1. gaseous In(SH)2, name: bis(sulfanyl)indium: G0W0@ωB97X-D3(BJ)//ωB97X-D3(BJ) (remark: not checked against measurements) E_B of occupied level 13 (numbered from the HOMO, degenerate levels grouped) 25.0 eV
2. gaseous GaMePh, name: methyl(phenyl)gallium: G0W0@ωB97X-D3(BJ)//ωB97X-D3(BJ) (remark: not checked against measurements) E_B of occupied level 13 (numbered from the HOMO, degenerate levels grouped) 17.1 eV, E_B of occupied level 14 (numbered from the HOMO, degenerate levels grouped) 19.3 eV, E_B of occupied level 15 (numbered from the HOMO, degenerate levels grouped) 21.9 eV, E_B of occupied level 16 (numbered from the HOMO, degenerate levels grouped) 23.2 eV, E_B of occupied level 17 (numbered from the HOMO, degenerate levels grouped) 23.4 eV, E_B of occupied level 18 (numbered from the HOMO, degenerate levels grouped) 25.6 eV
3. gaseous V(NtBu)F3, name: (tert-butylimido)trifluorovanadium: G0W0@ωB97X-D3(BJ)//ωB97X-D3(BJ) (remark: not checked against measurements) E_B of occupied level 13 (numbered from the HOMO, degenerate levels grouped) 18.7 eV, E_B of occupied level 14 (numbered from the HOMO, degenerate levels grouped) 23.1 eV, E_B of occupied level 15 (numbered from the HOMO, degenerate levels grouped) 23.9 eV, E_B of occupied level 16 (numbered from the HOMO, degenerate levels grouped) 27.8 eV, E_B of occupied level 17 (numbered from the HOMO, degenerate levels grouped) 35.5 eV
4. gaseous Si(iPr)Cl2, name: dichloro(isopropyl)silicon: G0W0@ωB97X-D3(BJ)//ωB97X-D3(BJ) (remark: not checked against measurements) E_B of occupied level 13 (numbered from the HOMO, degenerate levels grouped) 14.7 eV, E_B of occupied level 14 (numbered from the HOMO, degenerate levels grouped) 15.3 eV, E_B of occupied level 15 (numbered from the HOMO, degenerate levels grouped) 15.9 eV, E_B of occupied level 16 (numbered from the HOMO, degenerate levels grouped) 16.9 eV, E_B of occupied level 17 (numbered from the HOMO, degenerate levels grouped) 17.2 eV, E_B of occupied level 18 (numbered from the HOMO, degenerate levels grouped) 19.9 eV
5. gaseous PtBr2(CO), name: dibromo(carbonyl)platinum: G0W0@ωB97X-D3(BJ)//ωB97X-D3(BJ) (remark: not checked against measurements) E_B of occupied level 13 (numbered from the HOMO, degenerate levels grouped) 21.1 eV, E_B of occupied level 14 (numbered from the HOMO, degenerate levels grouped) 23.9 eV, E_B of occupied level 15 (numbered from the HOMO, degenerate levels grouped) 37.0 eV
6. gaseous VO(OiPr)2, name: diisopropoxooxovanadium: G0W0@ωB97X-D3(BJ)//ωB97X-D3(BJ) (remark: not checked against measurements) E_B of occupied level 13 (numbered from the HOMO, degenerate levels grouped) 13.9 eV, E_B of occupied level 14 (numbered from the HOMO, degenerate levels grouped) 14.0 eV, E_B of occupied level 15 (numbered from the HOMO, degenerate levels grouped) 15.0 eV, E_B of occupied level 16 (numbered from the HOMO, degenerate levels grouped) 15.7 eV, E_B of occupied level 17 (numbered from the HOMO, degenerate levels grouped) 15.7 eV, E_B of occupied level 18 (numbered from the HOMO, degenerate levels grouped) 16.4 eV
7. gaseous IrCl4, name: iridium tetrachloride: G0W0@ωB97X-D3(BJ)//ωB97X-D3(BJ) (remark: not checked against measurements) E_B of occupied level 13 (numbered from the HOMO, degenerate levels grouped) 14.6 eV, E_B of occupied level 14 (numbered from the HOMO, degenerate levels grouped) 14.7 eV, E_B of occupied level 15 (numbered from the HOMO, degenerate levels grouped) 15.6 eV, E_B of occupied level 16 (numbered from the HOMO, degenerate levels grouped) 15.6 eV, E_B of occupied level 17 (numbered from the HOMO, degenerate levels grouped) 16.0 eV, E_B of occupied level 18 (numbered from the HOMO, degenerate levels grouped) 16.0 eV
8. gaseous Hf(OMe)3(SMe), name: (methanethiolato)trimethoxohafnium: G0W0@ωB97X-D3(BJ)//ωB97X-D3(BJ) (remark: not checked against measurements) E_B of occupied level 13 (numbered from the HOMO, degenerate levels grouped) 22.0 eV, E_B of occupied level 14 (numbered from the HOMO, degenerate levels grouped) 23.7 eV, E_B of occupied level 15 (numbered from the HOMO, degenerate levels grouped) 30.2 eV